DFT results

DD-r2SCAN run on α-quartz silicon dioxide (P3221), hydrogen at an interstitial site (H_i), net spin 1 μB at charge 0 and 0 μB at charge -1 (remark: one charge is never the lowest (negative U); such barriers missed their lab check, and real ones can be far lower) finished: ΔEb for electron capture, q = 0 (classical, from potential energy curves along the configuration coordinate) = 0.61 eV, non-radiative electron-capture barrier by Marcus theory, starting from charge state 0 = 0.12 eV, activation barrier for capture of a hole at charge -1, Marcus model = 1.25 eV
HSE06 (partly with r2SCAN force constants) + T-matrix and Boltzmann transport run on rock-salt magnesia, boron at an interstitial site (B_i), charge +3, no free-carrier scattering, 1e20 defects/cm³ (remark: the same calculation in r2SCAN missed its lab check on dopants that give free carriers; the defect's scattering is probably a little low) finished: mean phonon-defect scattering rate τ⁻¹ at 2 THz from the force-constant perturbation VK alone = 7.9 ns⁻¹, mean phonon-defect scattering rate τ⁻¹ at 3 THz from the force-constant perturbation VK alone = 40 ns⁻¹, mean phonon-defect scattering rate τ⁻¹ at 4 THz from the force-constant perturbation VK alone = 110 ns⁻¹, mean phonon-defect scattering rate τ⁻¹ at 6 THz from the force-constant perturbation VK alone = 260 ns⁻¹, mean phonon-defect scattering rate τ⁻¹ at 8 THz from the force-constant perturbation VK alone = 230 ns⁻¹, mean phonon-defect scattering rate τ⁻¹ at 12 THz from the force-constant perturbation VK alone = 290 ns⁻¹
hybrid DFT (HSE06) run on substitutional nitrogen impurity (N_O) in an amorphous oxide of Ga and Zn in the atomic ratio 5:1, at an O site originally bonded to Ga at 1.83 Å, Ga at 1.84 Å, Ga at 1.92 Å (remark: a learned potential made the glass; not checked against measurements, and a related check on crystals missed; the RPA puts such levels lower in energy; one site in one model) finished: (+1/-1) thermodynamic transition level below the conduction band edge = 2.01 eV
hybrid DFT (HSE06) run on Si2N2O (disilicon dinitride oxide) (Cmc21), oxygen monovacancy (VO), in its lowest form at each charge (remark: not checked against measurements) finished: (+2/0) thermodynamic transition level above the valence band edge = 1.34 eV, d(ET − EV)/dp, +2/0 level = -40 meV/GPa, pressure dependence of the (+2/0) level depth below EC, d(EC − ET)/dP = 98 meV/GPa